First-principles data

Task: estimate the WC result for Fe2ReSi (space group Fm-3m) (on the lattice of MnFe2Si).
Answer: net magnetization 0.63 Bohr magnetons per atom